DFT results

We ran PBEsol on Al₄GaAsSb₄ (R3m) and found that its bulk modulus is 55 GPa.
When TaWCo4 (P63mc) is calculated with EAM (force field), the bulk modulus is 207 GPa.
We ran PET-MAD-S 1.6 (machine-learned potential) on Al₆Cu₃Sr₂ (P6̄2m) and found that its bulk modulus is 61 GPa.
We ran PET-MAD-S 1.6 (machine-learned potential) on Al₅Ru₆Ti (Cmmm) and found that its bulk modulus is 198 GPa.
We ran MACE-MPA-0 (machine-learned potential) on PdCo₃V₁₂ (Fm3̄) and found that its bulk modulus is 160 GPa.
We ran PBEsol on BaMgAg (P4/nmm) and found that its bulk modulus is 25 GPa.
When Rh₄RuV (P2/m) is calculated with PBEsol, the bulk modulus is 291 GPa.
When Ni4AgAuSn8 (C2/m) is calculated with MACE-MPA-0 (machine-learned potential), the bulk modulus is 80 GPa.
We ran PBEsol on GaInPd₂ (P4/mmm) and found that its bulk modulus is 143 GPa.
When TiHfNbC3 (I4mm) is calculated with PET-OMAD-S (machine-learned potential), the bulk modulus is 253 GPa.
We ran PET-OMat-S (machine-learned potential) on PdPt₂Ni₂Co (I4̄m2) and found that its bulk modulus is 194 GPa.
We ran PBEsol on K2MgGeS4 (C2) and found that its bulk modulus is 27 GPa.
When PbY₃C (Pm3̄m) is calculated with N12, the bulk modulus is 82 GPa.
When VTa₃S₁₀ (Pm) is calculated with PET-MAD-S 1.6+D3(BJ) (machine-learned potential), the bulk modulus is 26 GPa.
When Sc₄AsTe₃Se (Cm) is calculated with r²SCAN, the bulk modulus is 55 GPa.
We ran rev-vdW-DF2 on Sn₂GeBr₆ (P3̄1m) and found that its bulk modulus is 16 GPa.
When Zr₂MgAs₂ (P4/mbm) is calculated with PET-OMAD-S (machine-learned potential), the bulk modulus is 104 GPa.
When Mg₃Hg₂STe₃Se (Pm) is calculated with MACE-MPA-0 (machine-learned potential), the bulk modulus is 36 GPa.
We ran PET-OMAD-S (machine-learned potential) on Al₃Nb₂Hf₄C₃ (C2/c) and found that its bulk modulus is 138 GPa.
We ran MACE-MPA-0 (machine-learned potential) on Pt₃PdRh₄O₈ (R3̄m) and found that its bulk modulus is 150 GPa.
We ran PBEsol on In₂Ti₆O (Fm3̄m) and found that its bulk modulus is 138 GPa.
When InAlGa₂Mn₂ (Amm2) is calculated with r²SCAN (remark: doubtful), the bulk modulus is 58 GPa.
We ran MACE-MPA-0 (machine-learned potential) on V₂Ti₂SiC₂ (C2/m) (remark: doubtful: it relaxed to a cell whose proportions differ from the given one's by over 8%) and found that its bulk modulus is 117 GPa.
We ran PBEsol on Ga₂ZnPd₂Y (P3̄m1) and found that its bulk modulus is 107 GPa.